DFT results

W2Pt4Ni3 (#12) (+2.4% uniaxial deformation along [100], cell otherwise fixed) was studied in r2SCAN, where its mean distance to the nearest neighbour equals 2.612 Å, its shortest distance from Pt to its first shell of neighbours equals 2.602 Å and its longest distance from Pt to its first shell of neighbours equals 2.833 Å.
Within r2SCAN+D3(BJ), oxygen (#139) (optimized at 4 GPa from an initial I4/mmm cell) (remark: doubtful) is found to have a mean distance to the nearest neighbour of 1.218 Å and a shortest distance from O to another atom of 1.218 Å.
La3Rh2CdGa2 (#38) (with the lattice vectors of La3Rh2InGa2) was studied in PBEsol, where its mean distance to the nearest neighbour equals 2.797 Å and its mean distance from the Cd site to its 10 nearest neighbours equals 3.250 Å.
VWGe4 (C2/m) (-2.4% biaxial strain in the (100) plane, other dimensions held) was studied in r2SCAN, where its mean distance to the nearest neighbour equals 2.612 Å, its shortest distance from V to its first shell of neighbours equals 2.602 Å and its longest distance from V to its first shell of neighbours equals 2.771 Å.
Within HSE06, Mg3Sn3Se2Te4 (#12) (+3% uniaxial deformation along [001], cell otherwise fixed) is found to have a mean distance to the nearest neighbour of 2.895 Å, a shortest distance from Te to its first shell of neighbours of 2.940 Å and a longest distance from Te to its first shell of neighbours of 3.379 Å.
iron trigallide (#136) (+1.5% uniaxial deformation along [100], cell otherwise fixed) was studied in HSE06, where its mean distance to the nearest neighbour equals 2.365 Å, its shortest distance from Fe to its first shell of neighbours equals 2.344 Å and its longest distance from Fe to its first shell of neighbours equals 2.765 Å.
Cd2SbCl (#160) (with the lattice vectors of Cd2AsCl) was studied in r2SCAN, where its mean distance to the nearest neighbour equals 2.665 Å and its mean distance from the Sb site to its 4 nearest neighbours equals 2.638 Å.
A15 Nb3Si (Pm-3n) (+2.4% uniaxial strain along [001], other dimensions held) was studied in r2SCAN, where its mean distance to the nearest neighbour equals 2.612 Å, its shortest distance from Si to its first shell of neighbours equals 2.862 Å and its longest distance from Si to its first shell of neighbours equals 2.890 Å.